First-principles data

Crystal & Space group & Theory & Result & experiment \\
\hline
Ge1 K2 Te3 & No. 2 & r²SCAN+rVV10 & calculated band gap 1.10 eV & - \\
Ac3 O6 Sc1 & No. 14 & r2SCAN & density 8.25 g/cm³; energy above competing phases 116 meV/atom; cohesive energy 6.76 eV/atom & - \\
Zr5Po3Cl22 & P1 & HSE06+D3 & volume 28.9 Å³/atom & - \\
MgRh4Al3 & P4/mmm & r2SCAN & phonon-limited resistivity at 300 K 2.9 μΩ cm & - \\
Ni1 Te6 Y2(001) surface & No. 38 & PET-MAD, on a structure that it relaxed and DFT didn't & adsorption energy of H by a learned potential, which relaxed the structure 1.21 eV & - \\
YFeSi & P4/nmm & r2SCAN & largest atomic moment 2.51 μB; size of the spin polarisation at Fermi level 22 % & - \\
bismuth selenide bromide (BiSeBr) & No. 31 & HSE06 & calculated band gap 1.92 eV & BiSeBr (Pnma): optical gap = 1.54 eV (light polarised E perpendicular to c) \\
Nb1 Si1 Zr1 & No. 139 & PBEsol, quasi-harmonic to first order & mean linear thermal expansion at 300 K by PBEsol 6.6 10⁻⁶/K; mean linear thermal expansion from 300 to 1000 K by PBEsol 7.2 10⁻⁶/K; mean Grüneisen parameter at 300 K by PBEsol 1.47; thermal pressure coefficient at 300 K by PBEsol 3.12 MPa/K; thermal expansion along a at 300 K by PBEsol 7.3 10⁻⁶/K; thermal expansion along b at 300 K by PBEsol 7.3 10⁻⁶/K & - \\
AlIBr4 & C2/m & rev-vdW-DF2 & calculated band gap 1.23 eV & - \\
Al1 Be1 Ir1 Li1 & No. 216 & r2SCAN & volume 12.1 Å³/atom & - \\
Cd1 Rb1 Se4 V1 & No. 82 & HSE06 & calculated band gap 1.81 eV & - \\
Au1 Ca1 Mg1 & No. 62 & r2SCAN & volume 23.5 Å³/atom & - \\